Simulation summary

SrIr2GaSn (space group Cmme, orthorhombic), Pb replacing Sn, site fraction 1/6 / DFT-HSE06 / density of states within about 0.4 eV of the Fermi level 0.337 states/eV per atom
ScPd7Ge2 (100) (space group I4/mmm, tetragonal), thickness t = 8.0 Å / r2SCAN+SOC / density of states within about 0.2 eV of the Fermi level 0.370 states/eV per atom
MoWS2Te2 (space group P-6m2, hexagonal), Bi replacing Mo, site fraction 1/4 / SevenNet-l3i5 (machine-learned potential) (remark: doubtful: it includes the strain energy of another functional's geometry) / substitution energy 2.96 eV
MgY5Sc4 (space group P4/mmm) / DFT-PBEsol / lattice constant a 3.444 Å / lattice constant c 22.85 Å
Al5BN3As3 (space group P3m1, trigonal), neutral missing Al atom (site 5 of 5), 48 atoms per supercell / r2SCAN+D4 / density of states within about 0.4 eV of the Fermi level 0.078 states/eV per atom
KRhSe2 (space group R3m, rhombohedral) / DFT-PBEsol / formation energy -0.73 eV per atom
CaLaCuGa (space group F-43m), (110) surface, 10.2 Å film / DFT-HSE06 / density of states within about 0.2 eV of the Fermi level 0.359 states/eV per atom
ScHfPd6 (space group P63/mmc, hexagonal), neutral Sc on the Pd site (site 2 of 2), 32-atom supercell, referenced to the pure elements / DFT-HSE06 (remark: doubtful: it includes the strain energy of another functional's geometry) / formation energy 0.91 eV
GeSi2 (space group P63/mmc), neutral Si vacancy (next to 4 Si), 36-atom cell, Si-rich / optB86b-vdW (remark: doubtful: it includes the strain energy of another functional's geometry) / formation energy 2.99 eV
PtTe2 (space group P-3m1), Co substituting for Pt, 1 in 9 / SevenNet-0 (machine-learned potential) / substitution energy 0.51 eV
CdHgTe2 (space group P21/c, monoclinic), free-standing 2D crystal, layer count 2 / HSE06+D3(BJ) / calculated smallest direct gap 1.490 eV / hole mass (harmonic mean over directions) 0.273 m_e
YHOSe (010) (space group P21/m, monoclinic), thickness t = 5.9 Å / DFT-HSE06 / distance between the film's outermost nuclei 5.289 Å / shortest distance between two atoms 0.961 Å
akimotoite (MgSiO3) (space group R-3), Fe substituting for Si, 7.14% Fe / r2SCAN+rVV10 (remark: doubtful: the run may have ended in a false, metastable or unconverged electronic or spin state) / calculated widest gap near the Fermi level 2.633 eV / calculated gap between filled and empty levels 0.000 eV [experimental value: undoped MgSiO3 (enstatite, Pbca): band gap 8.8 eV (300 K, normal-incidence specular reflectance)]
Ti5In (space group P-62m), (10-10) surface, 4.4 Å film / DFT-HSE06 / calculated band gap 0.00 eV
La2PdAu3Ge4 (space group P4mm, tetragonal), In replacing Au (5-fold site), site fraction 1/12 / DFT-PBEsol / density of states within about 0.4 eV of the Fermi level 0.372 states/eV per atom
stannite Cu2CdGeSe4, Mo replacing Ge, site fraction 1/5 / AK13 / net spin moment of the cell 1.999 μB / largest spin moment on one atom 1.956 μB